Computed values

According to optB88-vdW, BrOY [P4/nmm, no. 129] (constrained to the SbOBr lattice) has a directional harmonic mean hole mass ⟨1/m_h*⟩⁻¹ of 0.985 mₑ. At the PBEsol level, MoNbW3 [Fmm2, no. 42] shows a DOS near E_F (about ±0.2 eV) of 0.447 states/eV per atom. At the HSE06 level, IrSbTe [P2_13, no. 198] (remark: doubtful: two programs disagree under PBEsol) shows an electron band mass of 0.84 mₑ. At the SevenNet-l3i5 (machine-learned potential) level, AgS4Sn2Y [P2/m, no. 10] shows a mean atomic volume of 23.4 Å3/atom.